At the HSE06 level, Co_Al in α-Al2O3 (R-3c) (charge -1, spin 3/2, about C3 symmetry, nucleus: Al with 6 O at 1.83 to 2.02 Å, 2.78 Å from the atom with the most spin, mean of 3 alike) shows a ²⁷Al quadrupolar coupling constant of 1.86 MHz, a ηQ of 0.48, a Voronoi spin population of the atom of -0.001 electrons and a p-projected spin magnetization within the atom's PAW sphere of -0.001 electrons. According to HSE06, Mn on Al's site in wurtzite AlN (P63mc) (charge +2, spin 1, about C3v symmetry, nucleus: Al with 4 N at 1.87 to 1.97 Å, 3.12 Å from the atom with the most spin, mean of 3 alike) has a ²⁷Al quadrupolar coupling constant of 8.33 MHz, a ηQ of 0.28, a Voronoi spin population of the atom of 0.006 electrons, an atomic s spin population ρs (PAW sphere) of 0.001 electrons, a p-projected spin magnetization within the atom's PAW sphere of 0.003 electrons and a Nd↑ − Nd↓ in the atom's PAW sphere of 0.001 electrons.